DFT results

SOGGA11 predicts that S_B in orthorhombic W2NiB2 (space group Immm) (site fraction 1/14) has an electronic DOS in a window of about ±0.4 eV centered on the Fermi energy of 0.342 states/eV per atom.